We ran ωB97M-V//ωB97X-D3(BJ) on the gas-phase dissociation NiCl2(tmeda)⁺ → NiCl(tmeda) + Cl⁺ (tmeda: tetramethylethylenediamine) (remark: not checked against measurements; the double hybrid and the other functionals disagree; a ground state's spin is unsure) and found that its dissociation energy (T = 0 K) is 8.24 eV.
We ran r2SCAN on an O atom (bonded to 3 In and 1 Zn; 3.07 Å from the defect) at an O vacancy (charge +2; the missing O was bonded to 3 In; nearest metals In at 2.3 Å, In at 2.5 Å, In at 3.2 Å, In at 3.6 Å and In at 3.7 Å) in In-Zn-O in the amorphous phase (In:Zn at. ratio 5:1) (remark: such values missed their lab check; a learned potential made the glass; includes a lasting rearrangement of the glass) and found that its C_Q(¹⁷O) is 1.84 MHz and its quadrupolar asymmetry parameter ηQ is 0.82.
We ran HSE06 on F on O's site next to interstitial F in monoclinic ZrO2 (P21/c) (charge -1, spin 1/2, on the O site with 3 Zr at a mean 2.09 Å, about C1 symmetry, nucleus: O with 4 Zr at 2.13 to 2.30 Å, 2.3 Å from the atom with the most spin) and found that its isotropic hyperfine parameter a for ¹⁷O is -1.33 MHz, its ¹⁷O anisotropic HFCC A_aniso (A∥ = A_iso + 2A_aniso) is -3.26 MHz, its electric quadrupole interaction constant eQV_zz/h of O-17 is -0.97 MHz, its electric field gradient asymmetry parameter is 0.24, its Voronoi spin population of the atom is 0.035 electrons and its PAW-sphere p spin population of the atom is 0.008 electrons.
When CH3CHI* → CH2CHI* + H* on Pt(111) is calculated with harmonic transition-state theory on rev-vdW-DF2 (remark: this method missed its lab check on barriers), the lg(k_fwd/s⁻¹) at 200 °C is 3.8, the lg(k_fwd/s⁻¹) at 300 °C is 5.3, the lg(k_fwd/s⁻¹) at 400 °C is 6.4 and the log10 of the reverse rate coefficient in s⁻¹ per surface site at 300 °C, for unit coverages of the reacting species is 4.5.